* Ge₂CSi₅ (Pm): PET-MAD-S 1.6 (machine-learned potential) average volume per atom 17.9 Å3/atom
* ordered Sn₀.₇₅Si₀.₂₅ (P4̄m2): PBE Hill-averaged shear modulus GH 26.19 GPa, Hill-averaged Young's modulus 65.52 GPa, ΔH_mix from the Fd3̄m end members Si and Sn 111.3 meV/atom, polycrystalline Poisson's ratio ν (Hill average) 0.251, vL (polycrystal) 3.982 km s⁻¹, polycrystalline transverse sound velocity 2.297 km s⁻¹
* YAlO3, (11-20) film, about 11 Å thick (on the ordered crystal's own axes), with Se for the outermost O: LDA E_vac − E_VBM 7.07 eV
* NbN, (10-10) film, about 10 Å thick, with Hf for the outermost Nb: r2SCAN density of states within about 0.2 eV of the Fermi energy 0.311 states/eV per atom
* vacancy-ordered double perovskite Cs₂PtBr₆, (110) surface plane, d_slab = 15.0 Å: PET-OMat-S (machine-learned potential) surface energy σ 0.06 J m-2
* Mg₆ZnCdS₈ (P1̄): MACE-MPA-0 (machine-learned potential) average volume per atom 18.0 Å3/atom
* ordered Hf₀.₂Zr₀.₈N (I4/m), neutral V_N (next to 1 Hf and 5 Zr), periodic cell with 30 atoms: r2SCAN density of states within about 0.4 eV of the Fermi energy 0.333 states/eV per atom
* WCu (Cmme), (110) surface plane, d_slab = 10.2 Å: PBEsol electron work function 4.50 eV
* ordered Ge₀.₅Si₀.₅O₂ (Cmmm), (010) surface plane, d_slab = 12.4 Å: r2SCAN calculated VBM–CBM gap 2.60 eV
* hexagonal GeO₂, (0001) surface plane, d_slab = 5.6 Å: PET-OMAD-S+D3(BJ) (machine-learned potential) surface energy σ 1.93 J m-2
* SnGeSi (P3m1), Bi_Ge (next to 3 Ge and 1 Sn), 1 out of 8: PBEsol density of states within about 0.4 eV of the Fermi energy 0.139 states/eV per atom
* MgCN₂ (C2/m): LDA directional harmonic mean hole mass ⟨1/mh*⟩⁻¹ 1.171 m₀
* NiTe, slab cut parallel to the (112̄0) plane, thickness of about 8 Å, with substitution of the outermost Te by S: PBEsol density of states within about 0.2 eV of the Fermi energy 0.683 states/eV per atom
* SrPd₂As₂ (P4/nmm): PBEsol density of states within about 0.2 eV of the Fermi energy 0.487 states/eV per atom
* Pd, slab cut parallel to the (001) plane, thickness of about 10 Å, with substitution of the outermost Pd by Pt: LDA density of states within about 0.2 eV of the Fermi energy 2.164 states/eV per atom
* InAl2As2Sb (Imm2): PET-OMat-S+D3(BJ) (machine-learned potential) lowest Γ-point phonon frequency excluding acoustic modes (imaginary reported as negative) 48.56 cm⁻¹